Computed values

monoclinic gallium sesquioxide, C_O–N_O pair, most stable configuration of each charge state / DFT-r2SCAN (remark: not checked against measurements) / lowest diagonal component of the elastic dipole tensor in its principal axes, for charge state +1 and a Fermi level at the valence band edge (positive if it swells the crystal) -1.1 eV / intermediate principal value of the elastic dipole tensor (positive = expansive) for charge state +1, Fermi level at the VBM 9.9 eV / elastic dipole tensor, max. principal value (q = +1, E_F at VBM, > 0 for expansion) 14.7 eV
gaseous RuH2(PF3)2, name: dihydridobis(trifluorophosphine)ruthenium / ωB97M-V//ωB97X-D3(BJ) (remark: not checked against measurements; spin-contaminated) / vertical photodetachment energy of the anion 4.07 eV
monoclinic HfO2 [P21/c], interstitial Mo, net spin 1 μB at charge +3 and 2 μB at charge +2, in a metastable form at charge +3 / DD-r2SCAN (remark: the host also self-traps holes; such values missed their lab check) / PL FWHM (0 K, hole capture, initial charge +2) 0.52 eV
amorphous InGaZnO₄ (a-InGaZnO₄), O atom (bonded to 1 In and 3 Zn; 3.88 Å from the defect) at an O vacancy (charge 0; the missing O was bonded to 1 In, 1 Ga and 1 Zn; nearest metals In at 1.6 Å, Ga at 1.6 Å, Zn at 2.7 Å, Zn at 3.1 Å and Ga at 3.4 Å) / DFT-r2SCAN (remark: such values missed their lab check; a learned potential made the glass) / ¹⁷O quadrupolar coupling constant C_Q -1.15 MHz / quadrupolar asymmetry 0.36
fluorinated monoclinic ZrO2(-111), with 18.0 F per nm², reaction Zr* + NH3(g) → Zr(NH3)* at a top Zr atom (originally bonded to already come out onto the surface, 6.4 Å from its site, and has 6 F), in a rebuilt form of the surface, 1.33 nm² cell / ωB97M-V//r2SCAN+rVV10 (remark: not checked against measurements; includes a rearrangement of the surface; the surface has many rebuilt forms, and lower ones may exist; the surface is metastable, as it has a lower form) / ΔE of ligand uptake -1.44 eV
reaction Ru(chd)(CO)2* → Ru(chd)(CO)* + CO* on Ru(10-11), chd: 1,3-cyclohexadiene / optB88-vdW//rev-vdW-DF2 (remark: this method puts whole depositions too far uphill) / reaction energy with each species adsorbed separately -0.47 eV
bilayer of α-In2Se3-type In2S3 (fourfold side down) on α-In2Se3-type In2S3 (fourfold side up) midway between AcBbA BaAcB and AcBbA CbBaC stacking, registry given bottom first, anions in caps / HSE06-D3(BJ) on r2SCAN+rVV10 geometries (remark: not checked against measurements; a layer's own planes slip at some shifts, so it may keep its form only by symmetry; sensitive to the layer spacing, which this method didn't relax) / energy relative to AcBbA BaAcB stacking 26.90 meV per unit cell
H-covered AlN(000-1), reaction Ga(C2H5)3(g) + H* → Ga(C2H5)2* + C2H6(g) (exchange with a surface group; the molecule's C atom bonds to the surface group's H atom, and the rest of the molecule stays on the surface) at a surface N atom, H on three top atoms in four, 1.00 nm² cell / r2SCAN+rVV10 (remark: not checked against measurements) / activation energy from the adsorbed state 1.23 eV / transition state energy with respect to the isolated reactants -0.59 eV / reverse barrier height with respect to the products in their adsorbed state 0.88 eV
non-crystalline In-Zn oxide of metal composition In:Zn = 1:1, O atom (of a hydroxyl; neighbours Zn at 1.97 Å (which has 4 O), Zn at 2.06 Å (4 O), Zn at 2.46 Å (5 O); H at 1.024 Å; 1.02 Å from the defect) at interstitial H (charge +1; as a hydroxyl; nearest metals Zn at 2.2 Å, Zn at 2.3 Å, In at 2.4 Å, Zn at 2.8 Å and In at 2.9 Å) / r2SCAN with a full core hole (remark: such values missed their lab check; a learned potential made the glass) / defect-induced shift of the same atom's O K-edge onset 1.26 eV / E_centroid(with defect) − E_centroid(without defect) for the same atom's O K-edge absorption 1.03 eV
gaseous Sn(iPr), name: isopropyltin / ωB97X-D3(BJ) / r(Sn-C) (center to ligand) 2.189 Å
outward diffusion of O at the Ni/Si-terminated NiSi(111) surface, axes b < a < c, the most weakly bound atom of an adsorbed layer of 10.4 O atoms/nm² (8 per cell), with the others left on the surface, from its most stable site up to 2.15 Å deep to that on the surface / r2SCAN+rVV10 on rescaled rev-vdW-DF2 geometries (remark: not checked against measurements; the layer reconstructs the surface, and other reconstructions may be lower; metastable, as a structure with another adatom moved lies lower; the saddle leads to a state with another adatom moved) / overall ΔE‡ (no ZPE correction) 0.75 eV
bare Si(100) in the p(2×2) buckled-dimer reconstruction, SiHCl3 adsorbed, supercell area 1.18 nm², p_gas = 10 Pa / transition-state theory on optB88-vdW//r2SCAN+rVV10 (remark: not checked against measurements) / log10 of the equilibrium fractional coverage by the intact molecule at 250 °C, ignoring reactions -7.4